Simulation summary

compound	space group	system	theory	remark	result
CHCHCHCHCHO* → CHCHCHCCHO* + H* on Ir(111)	-	-	harmonic transition-state theory on r2SCAN+rVV10//rev-vdW-DF2	the same calculation in rev-vdW-DF2 missed its lab check on barriers	log10 k<sub>fwd</sub> (s⁻¹) at 200 °C 10.1; log10 k<sub>fwd</sub> (s⁻¹) at 300 °C 10.7; log10 k<sub>fwd</sub> (s⁻¹) at 400 °C 11.2; log10 of the backward rate constant in site⁻¹ s⁻¹ at 300 °C and unit coverages 6.8
amorphous In-Ga-O with In:Ga = 1:1	-	O atom (bonded to 3 Ga at 1.82 to 1.93 Å), defect-free, quenched sample 1	r2SCAN with semicore states	such values missed their lab check; a learned potential made the glass	¹⁷O NMR quadrupolar coupling parameter C_Q 5.28 MHz
amorphous multicomponent oxide with In, Ga and Zn cations in a mole ratio of 4:2:3	-	O atom (bonded to 2 In and 2 Ga; 2.90 Å from the defect) at interstitial H (charge +1; as a hydroxyl; nearest metals Zn at 2.2 Å, Zn at 2.6 Å, In at 2.6 Å, In at 2.7 Å and In at 2.8 Å)	DFT-r2SCAN	not checked against measurements; a learned potential made the glass; without the cell's charged background, about 0.2 eV higher per unit of positive charge; with the core hole its sign may differ	ΔE<sub>B</sub>(O 1s, initial state) with respect to the pristine-film O average -0.11 eV; initial-state ΔBE(O 1s) vs. the same atom without the defect -0.02 eV
low-density amorphous structure of InGaZnO<sub>4</sub> at 5.53 grams per cubic centimetre	-	O atom (bonded to 1 Ga and 2 Zn; to 1 In, 1 Ga and 2 Zn without the defect; 2.66 Å from the defect) at an O vacancy holding one H (charge +1; as H on metal; the missing O was bonded to 1 Ga and 2 Zn; nearest metals Ga at 1.7 Å, Zn at 2.0 Å, Ga at 3.0 Å, Zn at 3.1 Å and Ga at 3.7 Å)	HSE06 on r2SCAN geometries	such values missed their lab check; a learned potential made the glass	¹⁷O NMR quadrupolar coupling parameter C_Q 5.20 MHz
methylated amorphous SiO<sub>2</sub> with 2.8 Si-CH<sub>3</sub>/nm² and 1.4 OH/nm² (model of SiOCH)	-	reaction OctSH → C8H17S* + H* (by S-H scission, opening one of the surface's Si-O bonds; OctSH = 1-octanethiol), 2.90 nm² cell	r2SCAN+rVV10	one patch of a glass that a learned potential made; the slab may have a lower form	bond distance of the new H-O bond in the final state 0.97 Å; bond distance of the new S-Si bond in the final state 2.11 Å
amorphous Ga-Zn-O with Ga:Zn = 5:1	-	Ga atom (bonded to 5 O; 3.29 Å from the defect) at an O vacancy holding one H (charge +1; as H on metal; the missing O was bonded to 2 Ga and 2 Zn; nearest metals Ga at 1.9 Å, Zn at 2.0 Å, Zn at 2.3 Å, Ga at 2.4 Å and Ga at 3.2 Å)	DFT-r2SCAN	not checked against measurements; a learned potential made the glass; without the cell's charged background, about 0.2 eV higher per unit of positive charge; with the core hole its sign may differ	ΔE<sub>B</sub>(Ga 1s, initial state) with respect to the pristine-film Ga average 0.14 eV; initial-state ΔBE(Ga 1s) vs. the same atom without the defect 0.05 eV
Sr<sub>10</sub>Al<sub>4</sub>Si<sub>6</sub>O	Immm	r2SCAN structure, axes a < b < c	DFT-PBEsol	-	average Fermi velocity 3.16 ×10⁵ m/s
the gas-phase dissociative electron attachment e⁻ + PbH → Pb + H⁻	-	-	CCSD(T)//ωB97X-D3(BJ)	not checked against measurements; an atom's spin-orbit lowering may be too small	thermodynamic threshold energy at 0 K 1.22 eV
K adatom on a free-standing 1T-TiS<sub>2</sub> monolayer with a nearest-neighbour S divacancy across the layer, one vacancy in the top and one in the bottom face	-	at the transition state for passing through	r2SCAN+rVV10	-	deformation energy of the sheet 2.01 eV
the gas-phase dissociative ionization e⁻ + AlH2F → AlHF + H⁺ + 2 e⁻	-	-	CCSD(T)//ωB97X-D3(BJ)	not checked against measurements	thermodynamic threshold energy at 0 K 17.20 eV
diamond cubic Si	Fd-3m	Au on Si's site next to Te on Si's site, net spin 1 μB at charge 0 and 0 μB at charge -1	DFT-r2SCAN	such energies were too low in their lab check	vertical defect-to-conduction-band transition energy, initial charge -1 0.17 eV; vertical PL energy, valence band hole captured by the defect at q = -1 0.61 eV
bare Mo(110)	-	C atom (in C8H13Pt; bonded to 3 H and Pt) of the adsorbed product of the step Pt(MeCp)Me3 → Pt(MeCp)Me2* + Me*, coverage 0.89 per nm²	RPBE ΔSCF on r2SCAN+rVV10 geometries	not checked against measurements; the product may have lower forms; a charge-transfer final state, so the main line may lie higher	C 1s BE shift (adsorbate-free surface WF added, ref. C bonded to 3 H and Pt in MeCpPtMe3 gas) -1.34 eV
vapor-phase oxidative addition (OA) step Ru(CO)<sub>3</sub> + CH<sub>4</sub> → RuH(CH<sub>3</sub>)(CO)<sub>3</sub>	-	-	transition-state theory with Eckart tunneling on ωB97M-V//ωB97X-D3(BJ)	this method missed its lab check on rates; part of the path wasn't followed, so the barrier may be higher; overstated, as the saddle lies below the reactants; may be far slower at low pressure	log10 of the bimolecular rate constant in cm³/(molecule·s) at 100 °C (high-pressure limit) -13.0; log10 of the bimolecular rate constant in cm³/(molecule·s) at 200 °C (high-pressure limit) -13.0; log10 of the bimolecular rate constant in cm³/(molecule·s) at 300 °C (high-pressure limit) -13.0; log10 of the bimolecular rate constant in cm³/(molecule·s) at 400 °C (high-pressure limit) -12.9
MoO<sub>2</sub>Cl<sub>2</sub> on Ru(0001) precovered with 0.25 ML O in hcp sites, (2×2) cell	-	coverage 0.99 per nm², intact	r2SCAN+rVV10	at best metastable, as a reacted form is lower in r2SCAN+rVV10	shortest adsorbate–surface Cl–Ru distance 2.43 Å; shortest adsorbate–surface O–Ru distance 2.16 Å; shortest adsorbate–surface Mo–O distance 2.01 Å; largest Δd(Mo-O) on adsorption 0.239 Å; largest Δd(Mo-Cl) on adsorption 0.230 Å
amorphous In-Zn oxide (In:Zn = 5:1)	-	O atom (bonded to 3 In; 2.73 Å from the defect) at an O vacancy holding one H (charge +1; as H on metal; the missing O was bonded to 3 In; nearest metals In at 2.1 Å, In at 2.3 Å, In at 2.5 Å, In at 3.1 Å and In at 3.2 Å)	LAK on r2SCAN geometries	such values missed their lab check; a learned potential made the glass	¹⁷O NMR quadrupolar coupling parameter C_Q 3.63 MHz
CH<sub>3</sub>N(CH<sub>3</sub>)CH<sub>2</sub>C(CH<sub>2</sub>)O adsorbed on the Cu (111) facet	-	-	r2SCAN+rVV10//rev-vdW-DF2	the same calculation in rev-vdW-DF2 missed its lab check	ΔE<sub>form</sub> (ref. CH<sub>4</sub>(g), H<sub>2</sub>O(g), NH<sub>3</sub>(g), H<sub>2</sub>(g)) 5.14 eV